Relaxed structures from a DFT study of these cases:
- C on Si's site with added H near the interface of nitrided SiO2 on the polar faces of 4H-SiC
- C on Si's site near the interface of nitrided SiO2 on the polar faces of 4H-SiC

They can include metastable forms and reference structures, such as a clean host or a free molecule. Learned potentials proposed many of the starting structures, and made any amorphous part.

A periodic cell (C84H4N13O62Si121, net moment 1 μB), relaxed in r2SCAN:
284
Lattice="11.0972 0 0 -0.4268 11.089 0 -0.4669 -0.38 26.8402" pbc="T T T"
C 7.988 0.707 0.541
C 2.027 2.063 0.718
C 3.288 7.289 0.691
C 0.21 7.952 0.68
C 10.131 2.943 0.796
C 6.341 6.519 0.753
N 5.006 1.383 0.92
C 1.218 5.062 0.863
N 8.376 8.791 0.882
N 5.406 9.571 0.862
N 2.451 10.255 0.94
N 10.545 10.976 0.895
N 7.095 3.614 0.968
N 4.194 4.29 0.971
N 9.252 5.829 1.001
Si 9.73 1.14 1.306
Si 6.682 1.908 1.347
Si 5.028 7.857 1.277
Si 1.996 8.555 1.325
Si 10.047 9.293 1.29
Si 7.105 10.012 1.25
Si 1.578 0.329 1.361
Si 3.759 2.594 1.361
Si 0.765 3.337 1.425
Si 8.777 4.141 1.427
Si 5.843 4.782 1.435
Si 2.946 5.519 1.427
Si 8.05 7.081 1.399
Si 4.14 10.764 1.358
Si -0.156 6.255 1.462
C 1.579 0.384 3.248
C 9.684 1.141 3.21
C 6.711 1.864 3.238
C 4.995 7.779 3.195
C 1.994 8.502 3.224
C 10.127 9.245 3.204
C 7.13 10.035 3.18
C 4.144 10.74 3.245
C 3.714 2.599 3.257
C 0.747 3.341 3.29
C 8.832 4.096 3.294
C 5.857 4.835 3.3
C 2.884 5.57 3.293
C -0.118 6.294 3.312
C 7.98 7.063 3.274
Si 8.838 10.494 3.84
Si 6.279 0.148 3.873
Si 3.289 0.877 3.887
Si 0.301 1.612 3.88
Si 8.408 2.361 3.885
Si 5.428 3.097 3.897
Si 2.455 3.836 3.911
Si 10.547 4.568 3.918
Si 7.557 5.336 3.919
Si 4.584 6.07 3.904
Si 1.592 6.793 3.903
Si 9.69 7.545 3.9
Si 6.7 8.305 3.856
Si 3.712 9.013 3.859
Si 0.723 9.744 3.867
C 8.837 10.489 5.747
C 6.279 0.148 5.775
C 3.294 0.883 5.781
C 0.301 1.617 5.771
C 8.412 2.362 5.778
C 5.434 3.104 5.786
C 2.449 3.844 5.795
C 10.548 4.578 5.796
C 7.557 5.334 5.801
C 4.581 6.073 5.793
C 1.588 6.798 5.793
C 9.688 7.545 5.787
C 6.696 8.292 5.767
C 3.714 9.013 5.767
C 0.729 9.744 5.764
Si 1.583 0.38 6.386
Si 9.69 1.121 6.385
Si 6.708 1.87 6.411
Si 3.73 2.611 6.406
Si 0.736 3.346 6.402
Si 8.833 4.094 6.403
Si 5.852 4.835 6.422
Si 2.876 5.573 6.414
Si -0.128 6.312 6.404
Si 7.979 7.06 6.415
Si 4.996 7.794 6.416
Si 2.01 8.521 6.412
Si 10.118 9.267 6.4
Si 7.13 10.009 6.399
Si 4.146 10.739 6.404
C 1.587 0.378 8.264
C 9.689 1.119 8.263
C 6.708 1.876 8.303
C 3.736 2.618 8.285
C 0.735 3.351 8.282
C 8.827 4.103 8.277
C 5.847 4.837 8.315
C 2.877 5.576 8.296
C -0.133 6.319 8.282
C 7.981 7.058 8.311
C 4.994 7.791 8.312
C 2.008 8.523 8.309
C 10.121 9.272 8.292
C 7.13 10.007 8.296
C 4.147 10.74 8.301
Si -0.116 -0.092 8.914
Si 7.988 0.642 8.928
Si 4.998 1.38 8.934
Si 2.035 2.094 8.874
Si 10.094 2.852 8.862
Si 7.131 3.607 8.936
Si 1.163 5.108 8.891
Si 9.267 5.819 8.932
Si 0.293 8.033 8.935
Si 8.416 8.786 8.933
Si 5.426 9.509 8.946
Si 2.437 10.248 8.933
Si 4.142 4.342 8.953
Si 6.273 6.563 8.953
Si 3.288 7.295 8.957
C 2.044 2.084 10.731
C 10.086 2.852 10.713
C -0.109 -0.08 10.812
C 7.99 0.649 10.827
C 4.992 1.383 10.832
C 7.135 3.615 10.833
C 1.161 5.119 10.757
C 9.269 5.818 10.838
C 0.281 8.028 10.839
C 8.423 8.796 10.829
C 2.436 10.245 10.834
C 4.14 4.347 10.869
C 6.275 6.568 10.858
C 3.275 7.293 10.872
C 5.425 9.501 10.853
Si 0.734 3.344 11.152
Si 9.712 1.157 11.426
Si 6.701 1.889 11.44
Si 8.865 4.079 11.439
Si 1.594 0.397 11.456
Si 3.695 2.611 11.461
Si 5.861 4.842 11.487
Si 2.835 5.566 11.504
Si -0.123 6.293 11.49
Si 7.998 7.074 11.451
Si 4.978 7.776 11.511
Si 1.972 8.53 11.469
Si 10.136 9.298 11.454
Si 7.137 10.015 11.46
Si 4.146 10.74 11.456
C 0.743 3.309 12.879
C 9.729 1.187 13.327
C 6.686 1.898 13.311
C 8.029 7.113 13.323
C 1.566 0.248 13.432
C 3.656 2.601 13.376
C 8.9 4.064 13.36
C 5.895 4.855 13.405
C 4.925 7.763 13.445
C 1.829 8.659 13.369
C 10.313 9.378 13.38
C 7.169 10.021 13.353
C 4.158 10.726 13.351
C 2.798 5.563 13.451
C -0.131 6.257 13.451
C 0.728 9.8 13.519
Si 6.285 0.168 13.945
Si 0.366 1.791 13.882
Si 8.407 2.372 13.931
Si 2.203 3.751 13.904
Si -0.372 4.37 13.909
Si 7.671 5.363 13.924
Si 3.31 0.844 13.997
Si 5.412 3.132 13.991
Si 9.75 7.643 13.99
Si 6.696 8.295 13.989
Si 3.612 9.044 13.955
Si 8.895 10.57 13.962
Si 4.534 5.989 14.074
Si 1.517 6.823 14.107
C 0.737 3.27 15.199
O 7.949 5.474 15.539
H 6.715 8.286 15.471
O 3.634 0.943 15.63
O 8.393 2.196 15.572
O 3.425 9.002 15.585
O 8.611 10.76 15.599
N 6.321 0.405 15.69
O 4.524 5.674 15.713
N 9.569 7.792 15.716
N 5.363 3.096 15.75
N 1.556 6.872 15.897
Si 7.945 0.752 16.202
Si 5.062 1.449 16.284
H 0.717 3.243 16.289
H 0.893 10.485 16.316
Si 9.003 6.315 16.43
Si 2.163 8.436 16.433
N 0.783 9.484 16.38
Si 4.994 4.483 16.739
O 10.357 5.401 16.676
Si 10.435 8.727 16.906
Si 0.586 6.216 17.215
O 6.108 5.158 17.72
O 7.932 0.848 17.784
O 3.899 3.898 17.83
O 8.228 6.744 17.753
O 4.93 1.497 17.904
O -0.068 7.557 17.877
O 2.761 8.197 17.907
O 9.571 9.564 17.992
Si 6.879 6.327 18.526
O 1.167 5.578 18.617
Si 3.985 2.547 18.738
O 5.973 7.661 18.705
O 0.322 0.502 18.771
O 2.522 1.883 18.899
Si 7.627 0.41 19.3
O 2.114 10.307 19.328
Si 9.972 10.432 19.292
Si 2.543 8.747 19.402
O 6.085 10.315 19.361
Si 1.758 0.622 19.522
Si 5.585 8.811 19.78
O 9.041 -0.081 19.882
O 7.44 5.782 19.933
Si 0.693 6.315 20.034
O 7.337 1.766 20.128
O 10.152 6.165 20.144
O 1.469 7.765 20.132
O 4.002 8.755 20.093
O 4.569 2.776 20.217
O -0.41 9.762 20.618
Si 8.799 5.502 20.768
O 8.903 3.876 20.9
O 1.458 0.788 21.119
O 6.306 8.405 21.162
Si 7.867 2.708 21.351
O 1.199 5.584 21.399
Si 5.085 2.605 21.737
Si 0.213 10.659 21.844
O 6.495 3.391 21.904
O 5.415 1.067 22.151
O 8.558 6.15 22.22
O 7.649 10.377 22.183
O 8.582 1.818 22.503
Si 6.635 9.18 22.526
O 3.937 3.107 22.742
O 10.549 0.121 22.769
O 1.248 9.89 22.824
Si 8.981 0.331 23.006
Si 1.284 5.759 22.999
O 5.321 9.802 23.224
O 2.339 6.905 23.435
Si 5.281 0.223 23.526
Si 7.723 6.592 23.509
O 7.322 8.144 23.514
O 1.808 4.364 23.598
O 6.395 5.678 23.667
O -0.11 6.128 23.719
O 3.723 0.198 23.88
Si 3.172 3.647 24.048
Si 2.035 10.339 24.176
O 8.643 0.014 24.577
O 4.584 7.298 24.675
O 6.149 0.853 24.763
O 4.202 4.656 24.779
Si 5.292 5.844 24.825
O 8.631 6.499 24.822
Si 2.987 7.502 24.782
O 2.568 9.035 24.941
O 1.508 0.115 25.142
O 2.654 2.509 25.074
Si 10.131 6.042 25.092
O -0.054 2.143 25.208
O 8.27 2.37 25.345
Si 7.607 0.865 25.507
O 10.005 4.459 25.458
Si 1.422 1.64 25.686
Si 9.739 2.905 25.818
O 2.533 6.68 26.115
O -0.285 7.145 26.109
O 6.125 5.861 26.203
H 0.799 4.687 26.614

A periodic cell (C84H4N13O62Si121, net moment 1 μB), relaxed in r2SCAN:
284
Lattice="11.0972 0 0 -0.4268 11.089 0 -0.4669 -0.38 26.8402" pbc="T T T"
C 7.989 0.709 0.544
C 2.029 2.065 0.72
C 3.29 7.29 0.691
C 0.212 7.953 0.679
C 10.133 2.945 0.797
C 6.342 6.52 0.753
N 5.008 1.385 0.922
C 1.22 5.064 0.864
N 8.378 8.792 0.883
N 5.409 9.572 0.863
N 2.453 10.256 0.942
N 10.547 10.977 0.896
N 7.097 3.615 0.97
N 4.196 4.291 0.972
N 9.254 5.83 1.002
Si 9.732 1.141 1.307
Si 6.684 1.91 1.348
Si 5.03 7.858 1.277
Si 1.998 8.556 1.325
Si 10.05 9.294 1.29
Si 7.107 10.014 1.25
Si 1.58 0.33 1.361
Si 3.761 2.595 1.361
Si 0.767 3.339 1.426
Si 8.78 4.142 1.427
Si 5.845 4.783 1.436
Si 2.948 5.521 1.427
Si 8.052 7.082 1.398
Si 4.143 10.765 1.358
Si -0.154 6.256 1.461
C 1.582 0.385 3.249
C 9.687 1.142 3.211
C 6.713 1.865 3.24
C 4.997 7.78 3.195
C 1.997 8.503 3.224
C 10.129 9.245 3.205
C 7.132 10.036 3.181
C 4.146 10.741 3.246
C 3.717 2.6 3.258
C 0.749 3.342 3.292
C 8.834 4.097 3.295
C 5.859 4.836 3.302
C 2.886 5.571 3.294
C -0.116 6.295 3.313
C 7.983 7.064 3.274
Si 8.841 10.495 3.84
Si 6.281 0.149 3.873
Si 3.292 0.878 3.887
Si 0.303 1.613 3.881
Si 8.41 2.362 3.885
Si 5.43 3.098 3.897
Si 2.457 3.837 3.911
Si 10.55 4.569 3.918
Si 7.559 5.337 3.919
Si 4.587 6.071 3.904
Si 1.595 6.793 3.903
Si 9.693 7.545 3.9
Si 6.703 8.305 3.855
Si 3.715 9.013 3.858
Si 0.726 9.745 3.867
C 8.84 10.49 5.747
C 6.282 0.149 5.775
C 3.296 0.884 5.781
C 0.304 1.618 5.772
C 8.415 2.362 5.779
C 5.436 3.105 5.787
C 2.451 3.844 5.796
C 10.551 4.578 5.797
C 7.56 5.334 5.801
C 4.583 6.073 5.794
C 1.591 6.799 5.794
C 9.691 7.545 5.787
C 6.699 8.292 5.767
C 3.716 9.013 5.767
C 0.732 9.745 5.764
Si 1.586 0.381 6.386
Si 9.693 1.122 6.384
Si 6.711 1.871 6.411
Si 3.732 2.611 6.407
Si 0.738 3.346 6.403
Si 8.836 4.095 6.403
Si 5.855 4.835 6.422
Si 2.878 5.573 6.415
Si -0.125 6.312 6.404
Si 7.982 7.06 6.414
Si 4.998 7.795 6.415
Si 2.013 8.522 6.411
Si 10.122 9.268 6.398
Si 7.133 10.009 6.398
Si 4.149 10.74 6.403
C 1.59 0.379 8.264
C 9.692 1.12 8.263
C 6.71 1.877 8.303
C 3.739 2.618 8.286
C 0.738 3.351 8.284
C 8.83 4.102 8.279
C 5.85 4.837 8.315
C 2.879 5.576 8.298
C -0.13 6.318 8.283
C 7.984 7.057 8.31
C 4.997 7.791 8.311
C 2.011 8.523 8.307
C 10.124 9.272 8.291
C 7.133 10.008 8.295
C 4.15 10.741 8.299
Si -0.113 -0.091 8.912
Si 7.991 0.644 8.926
Si 5.001 1.381 8.934
Si 2.038 2.094 8.875
Si 10.097 2.852 8.863
Si 7.134 3.607 8.937
Si 1.165 5.107 8.894
Si 9.271 5.818 8.931
Si 6.276 6.563 8.95
Si 0.297 8.033 8.934
Si 8.419 8.786 8.929
Si 5.427 9.51 8.943
Si 2.44 10.249 8.932
Si 4.145 4.341 8.953
Si 3.29 7.295 8.956
C 2.047 2.085 10.731
C 10.09 2.852 10.716
C -0.106 -0.079 10.809
C 7.994 0.651 10.825
C 4.996 1.383 10.832
C 7.14 3.615 10.835
C 1.164 5.119 10.763
C 9.273 5.817 10.842
C 0.284 8.027 10.838
C 8.426 8.796 10.825
C 5.426 9.501 10.848
C 2.439 10.245 10.83
C 4.144 4.346 10.869
C 6.279 6.567 10.856
C 3.277 7.292 10.87
Si 0.738 3.341 11.157
Si 9.717 1.156 11.426
Si 6.703 1.888 11.441
Si 8.868 4.077 11.443
Si 8 7.074 11.441
Si 10.141 9.3 11.445
Si 7.137 10.017 11.449
Si 1.598 0.395 11.46
Si 3.698 2.61 11.464
Si 5.864 4.84 11.487
Si 2.841 5.566 11.506
Si -0.118 6.294 11.489
Si 4.979 7.775 11.503
Si 1.976 8.532 11.471
Si 4.146 10.74 11.457
C 0.745 3.305 12.884
C 9.736 1.186 13.329
C 6.69 1.897 13.312
C 8.032 7.113 13.323
C 7.168 10.023 13.339
C 4.159 10.725 13.348
C 1.568 0.244 13.424
C 3.659 2.598 13.377
C 8.905 4.062 13.371
C 5.9 4.854 13.405
C 2.802 5.561 13.449
C 4.928 7.759 13.434
C 1.833 8.658 13.366
C 10.317 9.376 13.376
C -0.125 6.257 13.472
C 0.734 9.8 13.521
Si 6.281 0.169 13.944
Si 0.381 1.78 13.895
Si 8.412 2.364 13.936
Si 2.208 3.749 13.906
Si -0.365 4.359 13.922
Si 7.672 5.355 13.927
Si 9.762 7.637 13.932
Si 8.898 10.574 13.95
Si 3.306 0.837 14.009
Si 5.413 3.129 13.995
Si 6.681 8.301 13.951
Si 3.614 9.043 13.962
Si 4.535 5.988 14.075
Si 1.535 6.828 14.124
C 0.744 3.265 15.205
H 6.725 8.298 15.443
O 7.948 5.483 15.547
O 3.649 0.952 15.626
O 8.409 2.171 15.576
O 3.463 8.97 15.579
O 8.581 10.712 15.59
N 6.322 0.4 15.689
O 4.536 5.672 15.712
N 5.377 3.096 15.753
N 9.47 7.857 15.752
H 8.6 8.406 15.793
N 1.578 6.87 15.889
Si 7.943 0.733 16.203
Si 5.065 1.448 16.287
H 0.73 3.233 16.294
N 0.817 9.561 16.317
Si 2.122 8.529 16.412
Si 8.999 6.271 16.479
O 10.384 5.434 16.618
Si 4.992 4.479 16.741
Si -0.485 8.83 16.962
Si 0.632 6.231 17.2
O 6.106 5.153 17.726
O 7.936 0.821 17.785
O 3.896 3.894 17.826
O 8.212 6.74 17.77
O 4.935 1.499 17.906
O -0.102 7.525 17.867
O 2.74 8.216 17.885
O 9.612 9.566 18.011
Si 6.857 6.32 18.549
O 1.166 5.568 18.609
Si 3.98 2.543 18.739
O 5.963 7.659 18.715
O 0.276 0.558 18.843
O 2.518 1.889 18.909
Si 7.609 0.394 19.301
O 2.084 10.314 19.34
Si 9.964 10.445 19.319
Si 2.519 8.756 19.378
O 6.048 10.316 19.355
Si 1.743 0.635 19.532
Si 5.554 8.814 19.784
O 9.001 -0.133 19.894
O 7.431 5.773 19.946
Si 0.685 6.314 20.022
O 7.337 1.758 20.123
O 10.144 6.148 20.134
O 1.446 7.768 20.111
O 3.974 8.749 20.087
O 4.572 2.777 20.215
O -0.415 9.772 20.643
Si 8.797 5.49 20.774
O 8.899 3.864 20.899
O 1.479 0.792 21.143
O 6.284 8.416 21.165
Si 7.863 2.696 21.35
O 1.194 5.593 21.393
Si 5.082 2.6 21.735
O 6.494 3.383 21.904
Si 0.223 10.669 21.86
O 5.411 1.061 22.152
O 8.561 6.14 22.225
O 7.652 10.366 22.202
O 8.577 1.809 22.504
Si 6.627 9.177 22.533
O 3.936 3.104 22.741
O 10.555 0.13 22.784
O 1.248 9.887 22.841
Si 8.985 0.326 23.015
Si 1.284 5.764 22.993
O 5.319 9.802 23.24
O 2.338 6.908 23.434
Si 5.28 0.225 23.532
Si 7.722 6.582 23.512
O 7.31 8.13 23.512
O 1.809 4.367 23.59
O 6.399 5.663 23.672
O -0.109 6.13 23.718
O 3.724 0.202 23.893
Si 3.169 3.647 24.044
Si 2.039 10.338 24.187
O 8.646 0.016 24.588
O 4.587 7.292 24.672
O 6.151 0.86 24.765
O 4.2 4.652 24.78
Si 5.293 5.837 24.825
O 8.633 6.5 24.824
Si 2.991 7.501 24.781
O 2.578 9.035 24.95
O 2.649 2.512 25.073
Si 10.134 6.044 25.09
O 1.511 0.113 25.156
O -0.055 2.141 25.21
O 8.271 2.375 25.347
Si 7.608 0.869 25.51
O 10.009 4.461 25.459
Si 1.422 1.641 25.688
Si 9.74 2.907 25.819
O 2.537 6.678 26.116
O -0.281 7.147 26.109
O 6.125 5.858 26.205
H 0.801 4.688 26.615

A periodic cell (C84H4N13O62Si121, net moment 1 μB), relaxed in r2SCAN:
284
Lattice="11.0972 0 0 -0.4268 11.089 0 -0.4669 -0.38 26.8402" pbc="T T T"
C 7.987 0.707 0.543
C 2.027 2.064 0.718
C 3.288 7.291 0.695
C 0.209 7.954 0.684
C 10.131 2.944 0.797
C 6.342 6.52 0.755
N 5.007 1.384 0.921
C 1.218 5.064 0.864
N 8.376 8.792 0.884
N 5.407 9.572 0.863
N 2.452 10.256 0.941
N 10.545 10.977 0.897
N 7.096 3.615 0.969
N 4.195 4.291 0.972
N 9.253 5.83 1.003
Si 9.73 1.141 1.307
Si 6.683 1.909 1.348
Si 5.029 7.859 1.278
Si 1.996 8.557 1.328
Si 10.048 9.295 1.293
Si 7.105 10.014 1.251
Si 1.579 0.33 1.361
Si 3.76 2.595 1.361
Si 0.766 3.338 1.425
Si 8.778 4.142 1.428
Si 5.844 4.783 1.436
Si 2.946 5.52 1.427
Si 8.051 7.082 1.4
Si 4.141 10.764 1.358
Si -0.156 6.256 1.464
C 1.581 0.385 3.248
C 9.686 1.141 3.211
C 6.712 1.865 3.239
C 4.997 7.78 3.196
C 1.996 8.504 3.225
C 10.128 9.246 3.206
C 7.131 10.036 3.181
C 4.146 10.741 3.246
C 3.716 2.599 3.257
C 0.748 3.342 3.291
C 8.833 4.096 3.295
C 5.858 4.836 3.302
C 2.885 5.57 3.294
C -0.117 6.295 3.314
C 7.982 7.064 3.276
Si 8.84 10.495 3.841
Si 6.28 0.148 3.873
Si 3.291 0.877 3.887
Si 0.302 1.612 3.88
Si 8.409 2.362 3.885
Si 5.43 3.098 3.897
Si 2.456 3.836 3.911
Si 10.549 4.569 3.918
Si 7.559 5.336 3.919
Si 4.586 6.071 3.904
Si 1.594 6.793 3.904
Si 9.692 7.545 3.901
Si 6.702 8.305 3.857
Si 3.714 9.014 3.859
Si 0.725 9.745 3.868
C 8.84 10.49 5.747
C 6.282 0.148 5.775
C 3.296 0.883 5.781
C 0.303 1.617 5.771
C 8.415 2.362 5.779
C 5.437 3.104 5.787
C 2.451 3.844 5.795
C 10.55 4.578 5.797
C 7.56 5.334 5.801
C 4.583 6.073 5.793
C 1.591 6.798 5.794
C 9.691 7.545 5.787
C 6.699 8.292 5.767
C 3.717 9.013 5.767
C 0.731 9.745 5.764
Si 1.586 0.38 6.386
Si 9.692 1.121 6.385
Si 6.711 1.87 6.412
Si 3.733 2.611 6.406
Si 0.738 3.345 6.401
Si 8.836 4.094 6.403
Si 5.855 4.835 6.421
Si 2.879 5.573 6.413
Si -0.125 6.312 6.404
Si 7.982 7.06 6.415
Si 4.999 7.795 6.415
Si 2.012 8.522 6.41
Si 10.121 9.267 6.399
Si 7.133 10.009 6.4
Si 4.149 10.74 6.403
C 1.59 0.378 8.264
C 9.692 1.119 8.263
C 6.711 1.876 8.304
C 3.739 2.617 8.285
C 0.738 3.35 8.282
C 8.83 4.102 8.278
C 5.851 4.836 8.315
C 2.88 5.575 8.296
C -0.13 6.318 8.281
C 7.984 7.057 8.31
C 4.998 7.791 8.311
C 2.012 8.523 8.306
C 10.124 9.272 8.29
C 7.133 10.007 8.296
C 4.151 10.74 8.3
Si -0.113 -0.092 8.914
Si 7.992 0.642 8.929
Si 5.002 1.379 8.935
Si 2.039 2.094 8.874
Si 10.097 2.85 8.863
Si 7.134 3.607 8.937
Si 1.165 5.106 8.889
Si 9.271 5.818 8.931
Si 0.296 8.033 8.932
Si 8.419 8.786 8.933
Si 5.429 9.509 8.945
Si 2.441 10.249 8.931
Si 4.146 4.34 8.95
Si 6.277 6.562 8.951
Si 3.292 7.295 8.953
C 2.048 2.083 10.729
C 10.09 2.851 10.714
C -0.106 -0.08 10.809
C 7.995 0.649 10.829
C 4.997 1.381 10.834
C 7.14 3.614 10.835
C 1.165 5.117 10.756
C 9.274 5.817 10.838
C 0.284 8.027 10.835
C 8.427 8.795 10.827
C 2.442 10.245 10.83
C 4.145 4.345 10.868
C 6.28 6.566 10.855
C 3.28 7.293 10.867
C 5.429 9.501 10.852
Si 0.738 3.34 11.152
Si 9.717 1.155 11.43
Si 6.705 1.886 11.442
Si 8.87 4.078 11.441
Si 8.003 7.074 11.449
Si 1.597 0.395 11.458
Si 3.699 2.607 11.461
Si 5.866 4.841 11.485
Si 2.841 5.566 11.489
Si -0.119 6.293 11.482
Si 4.984 7.775 11.505
Si 1.976 8.533 11.459
Si 10.14 9.299 11.454
Si 7.142 10.014 11.461
Si 4.149 10.738 11.459
C 0.745 3.302 12.88
C 9.735 1.185 13.332
C 6.691 1.896 13.312
C 8.034 7.11 13.319
C 1.569 0.245 13.423
C 3.66 2.598 13.376
C 8.906 4.064 13.364
C 5.901 4.851 13.408
C 2.804 5.564 13.441
C 4.934 7.759 13.437
C 1.832 8.663 13.363
C 10.317 9.377 13.373
C 7.173 10.019 13.352
C 4.16 10.722 13.354
C -0.128 6.258 13.454
C 0.73 9.802 13.513
Si 6.289 0.165 13.95
Si 0.376 1.779 13.891
Si 8.414 2.368 13.936
Si 2.206 3.741 13.899
Si -0.366 4.363 13.912
Si 7.679 5.364 13.927
Si 3.306 0.836 14.008
Si 5.416 3.126 13.991
Si 1.525 6.836 14.034
Si 9.75 7.649 13.992
Si 6.704 8.294 13.985
Si 3.621 9.038 13.959
Si 8.903 10.566 13.971
Si 4.545 5.989 14.054
C 0.745 3.272 15.201
O 7.942 5.48 15.542
H 6.715 8.278 15.467
O 3.649 0.949 15.628
O 8.396 2.197 15.576
O 3.454 8.942 15.583
O 8.599 10.755 15.599
N 6.325 0.406 15.693
O 4.462 5.66 15.711
N 9.58 7.784 15.708
N 5.372 3.098 15.751
N 1.691 6.752 15.957
H 2.585 6.254 16.086
Si 7.949 0.751 16.206
N 0.763 9.489 16.231
Si 5.067 1.448 16.288
H 0.731 3.237 16.291
Si 8.988 6.339 16.431
Si 2.114 8.596 16.445
Si 4.996 4.473 16.739
O 10.331 5.392 16.696
Si -0.586 8.77 16.852
Si 0.53 6.188 17.291
O 6.099 5.176 17.703
O 7.926 0.852 17.788
O 3.893 3.903 17.827
O 8.211 6.764 17.753
O 4.928 1.507 17.906
O -0.077 7.555 17.866
O 2.735 8.245 17.897
O 9.612 9.557 17.968
Si 6.868 6.339 18.526
Si 3.977 2.549 18.742
O 1.155 5.558 18.659
O 5.949 7.662 18.71
O 0.286 0.543 18.805
O 2.512 1.901 18.908
Si 7.622 0.396 19.299
O 2.093 10.327 19.347
Si 9.972 10.423 19.273
Si 2.522 8.771 19.403
O 6.055 10.321 19.353
Si 1.733 0.644 19.524
Si 5.563 8.819 19.78
O 9.018 -0.143 19.87
O 7.432 5.782 19.928
O 7.35 1.751 20.136
Si 0.683 6.326 20.069
O 1.462 7.769 20.133
O 3.981 8.759 20.094
O 4.571 2.787 20.216
O 10.144 6.173 20.156
O -0.406 9.765 20.611
Si 8.787 5.503 20.771
O 8.898 3.877 20.898
O 1.451 0.804 21.13
O 6.292 8.416 21.159
Si 7.869 2.703 21.352
O 1.193 5.589 21.422
Si 5.083 2.61 21.737
Si 0.21 10.663 21.837
O 6.497 3.389 21.903
O 5.406 1.071 22.153
O 8.546 6.149 22.223
O 7.629 10.39 22.191
O 8.589 1.824 22.51
Si 6.622 9.187 22.525
O 3.937 3.12 22.743
O 10.543 0.109 22.769
O 1.247 9.894 22.821
Si 8.978 0.332 23.01
Si 1.282 5.763 23.021
O 5.306 9.802 23.227
O 2.338 6.908 23.445
Si 5.274 0.226 23.528
Si 7.714 6.598 23.511
O 7.313 8.149 23.509
O 1.805 4.367 23.616
O 6.388 5.683 23.669
O -0.116 6.134 23.73
O 3.717 0.206 23.885
Si 3.172 3.649 24.054
Si 2.03 10.345 24.172
O 8.644 0.016 24.582
O 4.583 7.303 24.688
O 6.148 0.853 24.763
O 4.2 4.659 24.788
Si 5.289 5.847 24.831
O 8.623 6.508 24.824
Si 2.987 7.511 24.789
O 2.566 9.043 24.942
O 1.501 0.117 25.142
O 2.657 2.508 25.077
Si 10.12 6.047 25.099
O -0.054 2.151 25.209
O 8.268 2.372 25.348
Si 7.605 0.865 25.508
O 9.995 4.463 25.461
Si 1.421 1.642 25.686
Si 9.736 2.908 25.819
O 2.527 6.687 26.12
O -0.291 7.148 26.114
O 6.127 5.861 26.207
H 0.798 4.689 26.614
